{"formula": "HfNbC2", "sg": "Fmmm", "xc": "DFT-PBE", "energy of formation [eV/atom]": -0.83}
{"formula": "RbKCl2", "sg": "P4/mmm", "case": "-2.4% uniaxial deformation along [001]", "xc": "GW (G0W0@PBE)", "calculated smallest direct gap [eV]": 7.495}
{"formula": "ZrGeO4", "sg": "P4/nbm", "measured": "ZrGeO4 (I41/a): bulk modulus = 238 GPa", "xc": "DFT-PBEsol", "bulk modulus [GPa]": 236}
{"formula": "TlGa2Sb3", "sg": "I-4m2", "xc": "DFT-PBE", "calculated band gap [eV]": 0.00}